DFT results

a C dangling bond (backed by three Si) with added OH near the interface of SiO2 on the polar faces of 4H-SiC (1.0 Å into the 4H-SiC from interface 2, the C face, (000-1), of 4H-SiC against SiO2) was studied in r²SCAN (remark: one site in one model; the site was built around H, so may be tight; a lower structure may be missing; not checked against measurements), where its E_bind (>0 = bound) relative to free OH•, charge 0 before and after equals 3.01 eV, its binding energy (positive if bound) relative to a free OH radical (Fermi level at the VBM of 4H-SiC) equals 3.01 eV, its binding energy (positive if bound) relative to a free OH radical (Fermi level at mid-gap of 4H-SiC) equals 3.01 eV and its binding energy (positive if bound) relative to a free OH radical (Fermi level at the CBM of 4H-SiC) equals 1.78 eV.
an O dangling bond (backed by one Si) with added OH near the interface of SiO2 on Si(001) (4.0 Å into the amorphous SiO2 from interface 1) was studied in r²SCAN (remark: one site in one model; the site was built around H, so may be tight; a lower structure may be missing; not checked against measurements), where its binding energy (positive if bound) relative to a free OH radical (Fermi level at the VBM of Si) equals 1.08 eV, its binding energy (positive if bound) relative to a free OH radical (Fermi level at mid-gap of Si) equals 0.70 eV and its binding energy (positive if bound) relative to a free OH radical (Fermi level at the CBM of Si) equals 0.32 eV.
Within HISS, an As dangling bond (backed by one As, one Ga and one In) with added OH near the interface of Al2O3 on As-terminated In0.5Ga0.5As(001) (0.9 Å into the In0.5Ga0.5As from interface 1, the upper As-terminated (001) face of In0.5Ga0.5As against Al2O3) (remark: one site in one model; the site was built around H, so may be tight; a lower structure may be missing; the passivant doesn't stay bonded at the defect; the defect moves or rebonds away from this site; not checked against measurements) is found to have an E_bind (>0 = bound) relative to free OH•, charge -1 before and after of 3.91 eV, a binding energy (positive if bound) relative to a free OH radical (Fermi level at mid-gap of In0.5Ga0.5As) of 3.91 eV and a binding energy (positive if bound) relative to a free OH radical (Fermi level at the CBM of In0.5Ga0.5As) of 4.07 eV.